Computed values

- NdSBr (No. 14): G0W0 from r2SCAN (remark: 4f levels left out) computed excess of the least direct gap over the band gap by G0W0, before the exciton 0.05 eV
- wolframite-type MgWO4 (P2/c): G0W0 from r2SCAN computed excess of the least direct gap over the band gap by G0W0, before the exciton 0.03 eV
- titanium tin oxide Ti3Sn7O20 (No. 65): G0W0 from r2SCAN computed excess of the least direct gap over the band gap by G0W0, before the exciton 0.00 eV
- Bi2GeO5 (No. 36): G0W0 from r2SCAN computed excess of the least direct gap over the band gap by G0W0, before the exciton 0.00 eV